Simulation summary

* pristine Mo(110), gain peak (mostly the N-H stretch of NH bonded to three Mo) in the infrared difference spectrum (after less before, reacting groups only, field normal to the surface, 20 cm-1 line width) of the step NH2* → NH* + H* (earlier: NH2 is adsorbed alone), 1.1 nm² cell: r²SCAN+rVV10 (remark: not checked against measurements; the product may have lower forms) IR band strength gained per cell, quoted for a single line with the same peak height 20 km/mol
* a-SiO2 (4.1 OH/nm²), gain peak (mostly the antisymmetric C-H stretch of CH2 bonded to two C) in the infrared difference spectrum (after less before, reacting groups only, field normal to the surface, 20 cm-1 line width) of the step O-H* + SiMe3(NC4H8) → O-SiMe2(NC4H8)* + CH4, 1.5 nm² cell: r²SCAN+rVV10 (remark: not checked against measurements; one small patch, and a learned potential made the glass; the product may have lower forms) IR band strength gained per cell, quoted for a single line with the same peak height 22 km/mol
* p(2×2) asymmetric-dimer phase of bare Ge(100), gain peak (mostly the antisymmetric C-H stretch of CH3 bonded to N; the lower in wavenumber of 2 such) in the infrared difference spectrum (after less before, reacting groups only, field normal to the surface, 20 cm-1 line width) of the step Hf(NMe2)4 → Hf(NMe2)3* + NMe2*, 1.3 nm² cell: r²SCAN+rVV10 (remark: not checked against measurements; the product may have lower forms) IR band strength gained per cell, quoted for a single line with the same peak height 13 km/mol
* clean Si(001)-2×1, gain peak (mostly the Si-H stretch of SiH bonded to B, two Si and Sn) in the infrared difference spectrum (after less before, reacting groups only, field normal to the surface, 20 cm-1 line width) of the step BH3(g) → BH2* + H* (at the two atoms of one dimer (bare Si and bare Sn)), 2.4 nm² cell: r²SCAN+rVV10 (remark: not checked against measurements; the product may have lower forms) IR band strength gained per cell, quoted for a single line with the same peak height 4.2 km/mol
* hydroxylated monoclinic HfO2(-111), with 2.3 terminal OH and 2.3 bridging OH per nm², gain peak (mostly the antisymmetric deformation of CH3 bonded to S) in the infrared difference spectrum (after less before, reacting groups only, field normal to the surface, 20 cm-1 line width) of the step OH* + MeSO3H → O3SMe* + H2O, 1.3 nm² cell: r²SCAN+rVV10 (remark: not checked against measurements; the product may have lower forms) IR band strength gained per cell, quoted for a single line with the same peak height 1.2 km/mol
* Si3N4 (amorphous, surface NH2: 4.3 nm⁻², surface NH: 4.3 nm⁻²), gain peak (mostly the bend of NH bonded to Hf and Si) in the infrared difference spectrum (after less before, reacting groups only, field normal to the surface, 20 cm-1 line width) of the step N-H* + Hf(NMe2)4 → N-Hf(NMe2)3* + HNMe2, 1.2 nm² cell: r²SCAN+rVV10 (remark: not checked against measurements; one small patch, and a learned potential made the glass; the product may have lower forms) IR band strength gained per cell, quoted for a single line with the same peak height 35 km/mol